Simulation summary

Mg2InCr3S8 [R-3m], P substituting for S (next to 3 Cr and 1 Mg), 1 in 16; r²SCAN+rVV10 (remark: not the ground state); substitution energy 2.7 eV
BaSrHfZrO6 [P21, no. 4], Rb_Ba, 1-in-4 replacement; MACE-MPA-0 (machine-learned potential); substitution energy 3.2 eV
Cs3TeO3F3 [R3], S substituting for O, 1 in 9; SevenNet-l3i5 (machine-learned potential); substitution energy 1.8 eV
ZrTiIr [C2/m, no. 12], Y_Zr, 1-in-12 replacement; MACE-MPA-0 (machine-learned potential); substitution energy 0.6 eV